First-principles data

Task: estimate the transition-state theory on ωB97M-V//r²SCAN+rVV10 result for the reaction O-H* + Hf(NMe2)4 → O-Hf(NMe2)3* + HNMe2 (Hf(NMe2)4 = tetrakis(dimethylamido)hafnium) at a full inhibitor layer of acetic acid (bound by AcOH + OH* → C2H3O2* + H2O; 3.4 per nm²) on amorphous SiO2 with 4.1 OH per nm² (1.45 nm² cell, gas at 10 Pa) (remark: not checked against measurements; from a constrained structure, not a true saddle; one patch of a glass that a learned potential made; the slab has a lower form; with estimated vibrations).
Answer: log10 of the net rate per site in s⁻¹, ignoring competing reactions (150 °C) -6.2, log10 of the net rate per site in s⁻¹, ignoring competing reactions (250 °C) -6.0 and log10 of the net rate per site in s⁻¹, ignoring competing reactions (350 °C) -5.9